Compound, Functional, Remark, Stretched C–C distance of the dissociating bond in the transition state [Å], Magnitude of the TS imaginary frequency with the slab atoms held fixed [cm-1], Bader charge on the adsorbate in the transition state (net) [e], E_ZPE(TS) − E_ZPE(IS) [eV]
decomposition of adsorbed CC(O)CHC(C)O to adsorbed CC(O)CHCO and adsorbed atomic carbon on the Rh(211) surface, rev-vdW-DF2, a much lower path may exist, 1.93, 312, -1.03, -0.09
decomposition of adsorbed CHCHCCHCH to adsorbed CHCHC and adsorbed C2H2 on the Mo(110) surface, rev-vdW-DF2, -, 1.98, 204, -2.31, -0.05